Simulation summary

r2SCAN shifted to the HSE06 gap run on monoclinic RbCuCl₃ (space group C2/c) finished: direct optical absorption onset E_onset at 1 μm⁻¹ = 2.82 eV, calculated onset energy in excess of the band gap Eg = 0.05 eV, direct optical absorption onset E_onset at 10 μm⁻¹ = 3.09 eV, direct optical absorption coefficient α at λ = 589 nm = 0.00 per μm, ideal PCE at 0.5 μm absorber thickness (direct transitions only) = 6.7 %
DFT (r2SCAN) run on tetragonal WPd₆Ga (space group P4/mmm) finished: spontaneous magnetization = 0.067 T, electron spin polarisation at εF = 36 %
r2SCAN+rVV10 run on orthorhombic KSr₂NpCl₈ (space group Pmmm) finished: effective mass of holes in the b direction = 3.6 m₀
r2SCAN+rVV10 shifted to the HSE06 gap run on triclinic C₁₂H₁₆O₆ (space group P1̄) finished: refractive index extrapolated to infinite wavelength = 1.57, high-frequency dielectric constant = 2.47, RI at 589 nm = 1.59, zero-frequency electronic birefringence Δn(0) = 0.106, birefringence at 589 nm = 0.111, Vd = 65
DFT (r2SCAN) run on monoclinic RbCuPdS₅ (space group P2₁/m) finished: S 3p PDOS per atom integrated over occupied states = 4.4, band center ε_3p − E_VBM of occupied S states = -3.95 eV
hybrid DFT (HSE06) run on tetragonal ZnMnSnO₄ (space group P4₁22) finished: largest magnitude of the magnetisation integrated over one Mn-centred atomic sphere = 4.19 Bohr magnetons
DFT (r2SCAN) run on ThZn4 (space group I4/mmm) finished: Th 6d projected DOS at the Fermi level (states/eV per Th atom) = 1.05, Th 5f projected DOS at the Fermi level (states/eV per Th atom) = 0.26, Zn 3d projected DOS at the Fermi level (states/eV per Zn atom) = 0.011
r2SCAN+rVV10 run on monoclinic NbV₂Te₆ (space group C2/m) finished: density of states at the Fermi level with spin-orbit coupling = 0.31 per eV per atom